Calculated properties

[GGA-PBEsol] Au (Fm-3m), -1.5% uniaxial strain along [001]: basal-plane ρλ = 8.322 10⁻¹⁶ Ω m², c-axis resistivity–mean free path product = 8.484 10⁻¹⁶ Ω m²
[BEEF-vdW] PdIr2Zr (P4/mmm): basal-plane ρλ = 8.346 10⁻¹⁶ Ω m², c-axis resistivity–mean free path product = 10.87 10⁻¹⁶ Ω m²
[GGA-PBEsol] Y2AsTe (R-3m), on the lattice of Y2PTe: basal-plane ρλ = 15.62 10⁻¹⁶ Ω m², c-axis resistivity–mean free path product = 33.27 10⁻¹⁶ Ω m²
[r²SCAN] TiZrBSe (R3m): basal-plane ρλ = 12.67 10⁻¹⁶ Ω m², c-axis resistivity–mean free path product = 43.98 10⁻¹⁶ Ω m²
[r²SCAN] AlTiC2 (P-6m2): basal-plane ρλ = 13.14 10⁻¹⁶ Ω m², c-axis resistivity–mean free path product = 5.958 10⁻¹⁶ Ω m²
[AM05] ZrHfRu (I4mm): basal-plane ρλ = 7.946 10⁻¹⁶ Ω m², c-axis resistivity–mean free path product = 18.13 10⁻¹⁶ Ω m²
[GGA-PBEsol] AuNb2 (I4/mcm): basal-plane ρλ = 14.81 10⁻¹⁶ Ω m², c-axis resistivity–mean free path product = 11.89 10⁻¹⁶ Ω m², ν (Hill average) = 0.326, isotropic aggregate V_P = 5.078 km s⁻¹, S-wave velocity of the polycrystalline material = 2.582 km s⁻¹, Debye temperature from elastic constants = 329.1 K
[optB88-vdW] Ru2Ni (P-3m1): basal-plane ρλ = 3.881 10⁻¹⁶ Ω m², c-axis resistivity–mean free path product = 6.070 10⁻¹⁶ Ω m²